Hf5Ru8In5 in Cmmm, orthorhombic
functional: DFT-r2SCAN
energy above competing phases: 68 meV/atom
states at Fermi level: 0.23 per eV per atom

LiMgB3C3 in R-3c
functional: DFT-HSE06
calculated band gap: 0.34 eV

La8Ti7IrNb8O47F in P1
functional: r2SCANh
calculated band gap: 2.09 eV

AuGaO2 in R-3m, rhombohedral
functional: DFT-HSE06
calculated least direct gap: 2.98 eV
calculated band gap with spin-orbit coupling: 0.95 eV